volume diffusion of sulfur in iridium was studied in DFT (r2SCAN) (remark: this method missed its lab check), where its E_m of the substitutional S–Ir vacancy pair equals 1.97 eV.